We ran r2SCAN+U+rVV10 on fresnoite-type (NH$_4$)$_2$V$_3$O$_8$ and found that its saturation magnetic polarisation J$_s$ is 0.054 T.

We ran DFT-r2SCAN on Ba$_6$Sr$_3$Pt in #63 and found that its saturation magnetic polarisation J$_s$ is 0.002 T and its spin polarization at the Fermi level is 3 %.

When NbCoB in #62 is calculated with DFT-r2SCAN, the saturation magnetic polarisation J$_s$ is 0.13 T and the spin polarization at the Fermi level is -12 %.

We ran DFT-r2SCAN on Ni$_9$IrGe$_2$ in #123 and found that its saturation magnetic polarisation J$_s$ is 0.38 T and its spin polarization at the Fermi level is -50 %.